First-principles data

Sr2PdGe (Amm2) by r²SCAN => mean interband ε2 from 800 to 2500 nm 11
orthorhombic Ti$_{6}$CoNi$_{2}$ (Amm2, orthorhombic) by r²SCAN => mean interband ε2 from 800 to 2500 nm 40
orthorhombic Zr$_{3}$NiPt$_{2}$ZnGa$_{2}$ (Amm2, orthorhombic) by r²SCAN => mean interband ε2 from 800 to 2500 nm 26
SrMgAgGa2 (Imm2) by r²SCAN => mean interband ε2 from 800 to 2500 nm 21
orthorhombic LaGa$_{4}$Al$_{2}$ (Immm, orthorhombic) by r²SCAN => mean interband ε2 from 800 to 2500 nm 39
ScAu6Zn6 (Immm) by r²SCAN => mean interband ε2 from 800 to 2500 nm 63
tetragonal Ba$_{2}$Au$_{7}$Sb (P-4m2, tetragonal) by r²SCAN => mean interband ε2 from 800 to 2500 nm 33
tetragonal Zr$_{2}$P$_{3}$S (P4mm, tetragonal) by r²SCAN => mean interband ε2 from 800 to 2500 nm 11
monoclinic ScZr$_{3}$P$_{4}$ (P2/c, monoclinic) by r²SCAN => mean interband ε2 from 800 to 2500 nm 15
tetragonal TaAu$_{8}$ (I4/mmm, tetragonal) by r²SCAN => mean interband ε2 from 800 to 2500 nm 48
tetragonal La$_{2}$Cu$_{4}$AlSi$_{3}$ (P-4m2, tetragonal) by r²SCAN => mean interband ε2 from 800 to 2500 nm 23
tetragonal Ni$_{2}$PtIn (I4/mmm, tetragonal) by r²SCAN => mean interband ε2 from 800 to 2500 nm 48